DFT results

We ran HSE on TaHf12Sr4TlO32 (P1) and found that its formation energy per atom is -3.37 eV/atom.

We ran HSE on BiCaNaO4 (P4_122) and found that its formation energy per atom is -1.68 eV/atom.

When Ge2WN4 (P6_3/mmc) is calculated with r²SCAN, the formation energy per atom is -0.35 eV/atom.

When Fe2NiSe3 (P-1) is calculated with r2SCAN+rVV10, the formation energy per atom is -0.33 eV/atom.

When HgNaP (P6_3/mmc) is calculated with r²SCAN, the formation energy per atom is -0.29 eV/atom.

When GaPtSbS6 (P2/c) (NSP calculation) is calculated with r2SCAN+rVV10, the formation energy per atom is -0.40 eV/atom.

We ran r²SCAN on CuBa4N3 (P-1) and found that its formation energy per atom is -0.55 eV/atom.

When SnCoNiO5 (P-1) is calculated with r2SCAN+U+rVV10, the formation energy per atom is -1.34 eV/atom.

We ran r2SCAN+rVV10 on UAu2Te6 (P4/nmm) and found that its formation energy per atom is -0.29 eV/atom.

When Zn2Mn3Ge5 (Cmcm) is calculated with r²SCAN, the formation energy per atom is -0.01 eV/atom.

Experiment gives AlN (P63mc) a formation enthalpy of -76.47 kcal/mol, or -1.658 eV/atom (single crystal, 298.15 K, direct nitridation calorimetry). When aluminum nitride (AlN) (P4_2/mnm) is calculated with r²SCAN, the formation energy per atom is -1.60 eV/atom.

When CuLuO3 (P6_122) is calculated with r2SCAN+U, the formation energy per atom is -2.25 eV/atom.

When Be2Cd3O5 (Cmcm) is calculated with r²SCAN, the formation energy per atom is -1.71 eV/atom.

When In9B (P-31m) is calculated with r²SCAN, the formation energy per atom is 0.21 eV/atom.

We ran r²SCAN on InCmO3 (R3c) and found that its formation energy per atom is -2.64 eV/atom.

We ran r²SCAN on Cu2SiO3 (C2) and found that its formation energy per atom is -1.72 eV/atom.